First-principles data

Task: estimate the PET-MAD result for the (001) facet of Na-Ca-Mg compound Na2CaMg (P4mm).
Answer: transition-state energy for splitting NH3 by a learned potential, which relaxed the structures 0.92 eV, adsorption energy of whole NH3 by a learned potential, which relaxed the structures -0.41 eV and energy of NH3's fragments side by side by a learned potential, which relaxed the structures -1.09 eV

Q: What does PET-MAD give for the (112) facet of LaMgSb2 (lanthanum magnesium antimonide) (P4/nmm)?
A: The transition-state energy for splitting NH3 by a learned potential, which relaxed the structures is -0.11 eV, the adsorption energy of whole NH3 by a learned potential, which relaxed the structures is -1.13 eV and the energy of NH3's fragments side by side by a learned potential, which relaxed the structures is -2.02 eV.

Q: What does PET-MAD give for the (131) facet of La-Ni-Ga compound LaNiGa2 (Cmcm)?
A: The transition-state energy for splitting NH3 by a learned potential, which relaxed the structures is 0.08 eV, the adsorption energy of whole NH3 by a learned potential, which relaxed the structures is -0.92 eV and the energy of NH3's fragments side by side by a learned potential, which relaxed the structures is -1.01 eV.

Task: estimate the PET-MAD result for the (110) surface of SrCoN (Cmcm).
Answer: transition-state energy for splitting NH3 by a learned potential, which relaxed the structures -0.31 eV, adsorption energy of whole NH3 by a learned potential, which relaxed the structures -0.82 eV and energy of NH3's fragments side by side by a learned potential, which relaxed the structures -0.53 eV

Q: What does PET-MAD give for the (110) half-Heusler NiZnSb surface?
A: The transition-state energy for splitting NH3 by a learned potential, which relaxed the structures is 0.34 eV, the adsorption energy of whole NH3 by a learned potential, which relaxed the structures is -0.83 eV and the energy of NH3's fragments side by side by a learned potential, which relaxed the structures is -0.33 eV.

Q: What does PET-MAD give for the (011) facet of La-Ni-Zn compound La2Ni2Zn (Immm)?
A: The transition-state energy for splitting NH3 by a learned potential, which relaxed the structures is -0.35 eV, the adsorption energy of whole NH3 by a learned potential, which relaxed the structures is -0.69 eV and the energy of NH3's fragments side by side by a learned potential, which relaxed the structures is -1.94 eV.